First-principles data

MnAl₂Ge (Cmcm) was studied in DFT (r2SCAN), where its V_zz(Mn) equals 1.45 ×10²¹ V/m², its manganese electric field gradient (EFG) asymmetry parameter equals 0.96, its magnitude of e²qQ/h at the Mn site equals 11.5 MHz, its highest pure quadrupole resonance frequency of manganese equals 3.07 MHz, its V_zz(Al) equals 1.72 ×10²¹ V/m² and its aluminum electric field gradient (EFG) asymmetry parameter equals 0.75.
Within DFT (r2SCAN), MgPdTeO₆ (P3̄1c) is found to have a V_zz(Mg) of -0.12 ×10²¹ V/m², a magnesium electric field gradient (EFG) asymmetry parameter of 0.00, a magnitude of e²qQ/h at the Mg site of 0.580 MHz, a highest pure quadrupole resonance frequency of magnesium of 0.174 MHz, a V_zz(Te) of 5.64 ×10²¹ V/m² and a tellurium electric field gradient (EFG) asymmetry parameter of 0.00.
Within r2SCAN+rVV10, C5H12ClGaO (P21/c) is found to have a V_zz(Ga) of -16.3 ×10²¹ V/m², a gallium electric field gradient (EFG) asymmetry parameter of 0.47, a magnitude of e²qQ/h at the Ga site of 67.3 MHz, a highest pure quadrupole resonance frequency of gallium of 34.9 MHz, a V_zz(O) of -13.9 ×10²¹ V/m² and an oxygen electric field gradient (EFG) asymmetry parameter of 0.98.
Within DFT (r2SCAN), FeRu5Ga6 (Immm) is found to have a V_zz(Fe) of 2.27 ×10²¹ V/m² and an iron electric field gradient (EFG) asymmetry parameter of 0.73.
LiPbUCl₆ (P3̄1c) was studied in r2SCAN+U, where its V_zz(Cl) equals 5.81 ×10²¹ V/m², its chlorine electric field gradient (EFG) asymmetry parameter equals 0.81, its magnitude of e²qQ/h at the Cl site equals 11.5 MHz and its highest pure quadrupole resonance frequency of chlorine equals 6.33 MHz.
Within DFT (r2SCAN), MgPdAu₄ (C2/m) is found to have a V_zz(Mg) of -0.22 ×10²¹ V/m², a magnesium electric field gradient (EFG) asymmetry parameter of 0.85, a magnitude of e²qQ/h at the Mg site of 1.06 MHz, a highest pure quadrupole resonance frequency of magnesium of 0.287 MHz, a V_zz(Pd) of 5.40 ×10²¹ V/m² and a palladium electric field gradient (EFG) asymmetry parameter of 0.33.
La₂Ru₂Si₂C (C2/m) was studied in DFT (r2SCAN), where its V_zz(La) equals 5.14 ×10²¹ V/m², its lanthanum electric field gradient (EFG) asymmetry parameter equals 0.50, its magnitude of e²qQ/h at the La site equals 25.6 MHz, its highest pure quadrupole resonance frequency of lanthanum equals 5.35 MHz, its V_zz(Ru) equals -2.78 ×10²¹ V/m² and its ruthenium electric field gradient (EFG) asymmetry parameter equals 0.38.
Within DFT (r2SCAN), Sc₂Ru₅GaB₂ (P4/mbm) is found to have a V_zz(Sc) of -2.55 ×10²¹ V/m², a scandium electric field gradient (EFG) asymmetry parameter of 0.98, a magnitude of e²qQ/h at the Sc site of 13.6 MHz, a highest pure quadrupole resonance frequency of scandium of 2.61 MHz, a V_zz(Ga) of 3.56 ×10²¹ V/m² and a gallium electric field gradient (EFG) asymmetry parameter of 0.00.